solid Hf(C6H10NO)2(NEt2)2 (C6H10NO has SMILES CN=C(C)C=C(C)[O-]), molecular solid in C2/c, primitive cell of 2 formula units, assumed to pack like the corresponding zirconium compound; rev-vdW-DF2; average Hf-O bond distance: 2.060 Å; average Hf-N bond distance: 2.210 Å; shortest intermolecular C···H distance: 2.76 Å; closest intermolecular H···H contact: 2.23 Å; closest intermolecular C···C contact: 3.41 Å
solid Hf(C11H19O4)2(NEt2)2 (C11H19O4 has SMILES CC(C)(C)OC(=O)C=C([O-])OC(C)(C)C), molecular crystal in P-1 with Z = 4 in the primitive cell, ordered approximant of a disordered structure; rev-vdW-DF2; average Hf-O bond distance: 2.150 Å; average Hf-N bond distance: 2.064 Å; shortest intermolecular O···H distance: 2.32 Å; shortest intermolecular C···H distance: 2.64 Å; closest intermolecular H···H contact: 2.17 Å